Computed values

At the HSE06 level, orthorhombic PdNb₇S₁₆ [Pmma, no. 51] shows a calculated bandgap of 0.00 eV. At the HSE06 level, BeSi4O9 [Ccc2] shows a calculated bandgap of 7.58 eV. At the HSE06 level, triclinic Au₈WTcSb₆F₄₈ [P1̄, no. 2] shows a calculated bandgap of 1.38 eV. According to an optimally tuned hybrid with spin-orbit coupling, monoclinic W₃Te₂S₄ [C2, no. 5] has a calculated bandgap of 1.16 eV. According to HSE06, tetragonal ZrRh₂SnSb₂ [P4̄m2, no. 115] has a calculated bandgap of 0.00 eV. According to r²SCAN, tetragonal Ta₂RuAu [P4/nmm, no. 129] has a calculated bandgap of 0.00 eV. According to HSE06, orthorhombic Sr₄ScAlO₆Cl₂ [Pmma, no. 51] has a calculated bandgap of 5.46 eV. According to HSE06, triclinic In₂SiO₅ [P1̄, no. 2] has a calculated bandgap of 4.17 eV. According to r²SCAN, V11S16 [P-1] has a calculated bandgap of 0.00 eV. At the HSE06 level, tetragonal Ge₁₁Si₆ [I4̄, no. 82] shows a calculated bandgap of 1.03 eV. According to TASK, Ba2LuAgO3Te [P4/nmm] has a calculated bandgap of 2.97 eV. At the r²SCAN level, trigonal MgHfAs₂ [P3m1, no. 156] (remark: without spin-orbit coupling) shows a calculated bandgap of 0.09 eV. At the HSE06 level, orthorhombic CsAlSb₄ [Pnma, no. 62] shows a calculated bandgap of 0.89 eV. According to HSE06, α-CaAlF₅ has a calculated bandgap of 9.64 eV. According to G0W0 with spin-orbit coupling, monoclinic HfGe₂O₆ [C2/c, no. 15] has a calculated bandgap of 6.95 eV. At the HSE06 level, rhombohedral ZnSbO₃Cl [R3̄, no. 148] shows a calculated bandgap of 1.66 eV. At the HSE06 level, orthorhombic CsYSiS₄ [P2₁2₁2₁, no. 19] shows a calculated bandgap of 3.95 eV. In experiments on CsYSiS4 (orthorhombic), the band gap is 3.8 eV. According to HSE06, monoclinic TiV₂O₇ [C2/m, no. 12] has a calculated bandgap of 2.59 eV. At the GGA-PBEsol level, Hg4Zr11N10 [P-3m1] shows a calculated bandgap of 0.00 eV. According to GW (G0W0 from r2SCAN), monoclinic K₂MoO₃S [C2/m, no. 12] has a calculated bandgap of 5.53 eV. According to r2SCAN+rVV10, rhombohedral Cs₂YSb₄O₁₂F [R3̄, no. 148] has a calculated bandgap of 2.78 eV. According to HSE06, monoclinic LiTl₅Ag₄S₁₀ [C2/m, no. 12] has a calculated bandgap of 0.00 eV. At the r²SCAN level, tetragonal RuW₅N₆ [I4/mmm, no. 139] shows a calculated bandgap of 0.00 eV. According to HSE06, LiGeS [R-3m] has a calculated bandgap of 0.58 eV. At the HSE06 level, triclinic GdHf₆NbO₁₆ [P1, no. 1] shows a calculated bandgap of 4.85 eV. According to HSE06, BaHf(BO3)2 [R-3] has a calculated bandgap of 6.61 eV. At the r2SCAN+rVV10 level, monoclinic GdCuMg₇Hg₂₃Te₃₂ [Cm, no. 8] shows a calculated bandgap of 0.38 eV. At the HSE06 level, hexagonal Be₂TiN₂ [P6₃/mmc, no. 194] shows a calculated bandgap of 1.30 eV. According to HSE06, tetragonal Li₄ZnGa₂SnO₈ [P4₃2₁2, no. 96] has a calculated bandgap of 5.00 eV. At the HSE06 level, tetragonal GdMgAlSiN₄ [I4̄, no. 82] shows a calculated bandgap of 4.60 eV. According to r²SCAN, orthorhombic Mn₂FeRh₂Pd₂Pb [Pmmn, no. 59] has a calculated bandgap of 0.00 eV. At the HSE06 level, monoclinic Tl₄In₃AlS₈ [Cc, no. 9] shows a calculated bandgap of 2.58 eV.